Calculated properties

With r2SCAN, we obtain for a neutral Al vacancy (site 1 of 4) in NbMoAg2Al4 (space group Pmm2) (32-atom cell) a density of states within about 0.4 eV of the Fermi level of 0.714 states/eV per atom. With BLYP, we obtain for body-centered cubic gold a density of states within about 0.4 eV of the Fermi level of 0.271 states/eV per atom. Calculations on a neutral Ga-on-Sn antisite (4-fold site) in Sr2Cu4GaSn3 (space group P-4m2) (30-atom cell) with r2SCAN yield a density of states within about 0.4 eV of the Fermi level of 0.406 states/eV per atom. With r2SCAN-L, we obtain for a neutral Hf-site vacancy (site 3 of 3) in Hf₅TiC₆ (space group P4/mmm) (48-atom supercell) a density of states within about 0.4 eV of the Fermi level of 0.205 states/eV per atom. Calculations on a neutral Al-on-Co antisite (site 3 of 3) in FeCo₅Al₆ (space group Cmmm) (36-atom supercell) with HSE06 yield a density of states within about 0.4 eV of the Fermi level of 0.167 states/eV per atom. With r2SCAN+SOC, we obtain for a substitutional Zn impurity at the Ga site in Ti₁₀Ga₆C (space group P3̄1m) (on 1 of 18 sublattice sites) a density of states within about 0.4 eV of the Fermi level of 0.862 states/eV per atom. Calculations on HfZrSbAs (space group P3̄m1) with LDA yield a density of states within about 0.4 eV of the Fermi level of 0.319 states/eV per atom. With PBEsol, we obtain for neutral O in an interstitial position in Mg₂ZnIn₈ (space group P4/mmm) (33-atom supercell) a density of states within about 0.4 eV of the Fermi level of 0.407 states/eV per atom. Calculations on a substitutional As impurity at the N site in Ba₂PdCuN (space group P4/mmm) (on 1 of 6 sublattice sites) with SCAN+rVV10 yield a density of states within about 0.4 eV of the Fermi level of 0.243 states/eV per atom. With r2SCAN, we obtain for a neutral Lu-site vacancy (8-fold site) in Lu₅Tl₃ (space group P6₃/mcm) (32-atom supercell) a density of states within about 0.4 eV of the Fermi level of 0.921 states/eV per atom. With HSE06, we obtain for neutral interstitial Zn in Zn₃GeSb₄ (space group I4̄2m) (32-atom supercell) a density of states within about 0.4 eV of the Fermi level of 0.339 states/eV per atom. With PBEsol, we obtain for Ir2RhPt12 (space group I4/m) a density of states within about 0.4 eV of the Fermi level of 1.457 states/eV per atom and an energy of mixing from RhPt4 and IrPt4 in the I4/m structure of -1.456 meV/atom. Calculations on Hf₂As (space group P31m) with r2SCAN+rVV10 yield a density of states within about 0.4 eV of the Fermi level of 0.682 states/eV per atom. With LDA, we obtain for a substitutional Se impurity at the S site in Y₆ZnTe₃S₂ (space group C2/m) (on 1 of 6 sublattice sites) a density of states within about 0.4 eV of the Fermi level of 0.447 states/eV per atom. Calculations on Ta₂NbCN₂ (space group P3m1) with HSE06 yield a density of states within about 0.4 eV of the Fermi level of 0.337 states/eV per atom. With r2SCAN+SOC, we obtain for a substitutional Mg impurity at the Ta site in L12 TaCo₃ (space group Pm3̄m) (on 1 of 8 sublattice sites) a density of states within about 0.4 eV of the Fermi level of 0.965 states/eV per atom. With r2SCAN+SOC, we obtain for neutral C in an interstitial position in MgAu₆Zn₅ (space group C2/m) (24-atom supercell) a density of states within about 0.4 eV of the Fermi level of 0.263 states/eV per atom. Calculations on a substitutional Hf impurity at the Lu site in LuPtAl (space group Pnma) (on 1 of 8 sublattice sites) with r2SCAN yield a density of states within about 0.4 eV of the Fermi level of 0.460 states/eV per atom. With PBEsol, we obtain for a substitutional Co impurity at the Ni site in HfNbNiSi₂ (space group C2/m) (on 1 of 6 sublattice sites) a density of states within about 0.4 eV of the Fermi level of 0.540 states/eV per atom. With r2SCAN, we obtain for Pd₇CuP₂ (space group Fmmm) a density of states within about 0.4 eV of the Fermi level of 0.451 states/eV per atom. With HSE06, we obtain for Y₃Cu₄Si₂ (space group C2/m) a density of states within about 0.4 eV of the Fermi level of 0.332 states/eV per atom. Calculations on a substitutional Ir impurity at the Pt site in L10 CoPt (6.25% Ir-doped) with HSE06 yield a density of states within about 0.4 eV of the Fermi level of 0.305 states/eV per atom, a spin polarisation near the Fermi level of -33.72 %, a net spin moment of the cell of 43.66 μB and a largest spin moment on one atom of 2.547 μB. With PBEsol, we obtain for Cs2TaF2Br4 (space group C2/m) a density of states within about 0.4 eV of the Fermi level of 0.320 states/eV per atom. With BEEF-vdW, we obtain for neutral H in an interstitial position in Ba₂Pt₃Zn₆ (space group P31m) (33-atom supercell) a density of states within about 0.4 eV of the Fermi level of 0.367 states/eV per atom.